First-principles data

formula & symmetry & case & functional & remark & result \\
\hline
dysprosium monoselenide (DySe) & Fm$\bar{3}$m & - & DFT-r2SCAN & - & electronic DOS in a window of about ±0.2 eV centered on the Fermi energy 3.212 states/eV per atom; average Fermi velocity 0.648 10⁵ m/s; spin polarization near E$_{F}$ -91.56 %; highest spin moment of any atom 4.292 Bohr magnetons \\
CuMgPd$_{2}$(110) & Fm$\bar{3}$m & 10.7 Å slab & vdW-DF3-opt2 & doubtful & electronic DOS in a window of about ±0.2 eV centered on the Fermi energy 0.272 states/eV per atom \\
Co$_{2}$GeZn(110) & P4/mmm & 8.0 Å slab & DFT-PBEsol & - & electronic DOS in a window of about ±0.2 eV centered on the Fermi energy 0.858 states/eV per atom \\
CuIr$_{2}$Sc$_{3}$ & P4/mmm & - & r2SCAN+D3(BJ)+SOC & - & electronic DOS in a window of about ±0.2 eV centered on the Fermi energy 0.390 states/eV per atom \\
BaAu2Sn & R-3m & - & rMS-RPBEl & - & electronic DOS in a window of about ±0.2 eV centered on the Fermi energy 0.430 states/eV per atom; average Fermi velocity 7.062 10⁵ m/s \\
AlCoLa(010) & C2/m & 8.9 Å slab & WC & - & electronic DOS in a window of about ±0.2 eV centered on the Fermi energy 0.813 states/eV per atom \\
BaFe2Si2 & I4/mmm & (100) surface, 8.1 Å film & DFT (LDA) & - & electronic DOS in a window of about ±0.2 eV centered on the Fermi energy 0.936 states/eV per atom; spin polarization near E$_{F}$ -40.72 %; highest spin moment of any atom 1.849 Bohr magnetons \\
Al$_{4}$CuNi$_{2}$(11$\bar{2}$0) & R$\bar{3}$m & 4.1 Å slab & optB88-vdW & - & electronic DOS in a window of about ±0.2 eV centered on the Fermi energy 0.554 states/eV per atom \\